DFT results

With DFT (r2SCAN), we obtain for Sr₂Ga₂Ta₂O₉ (space group P3̄m1, No. 164) a formation energy of -2.8 eV/atom.
With r2SCAN+U, we obtain for CaMg₁₂V₅O₁₈ (space group Cm, No. 8) a largest atomic magnetic moment of 2.20 μ_B, a μ0M of 0.00 T and an energy change from FM to the most stable non-FM ordering of -166 meV per magnetic atom.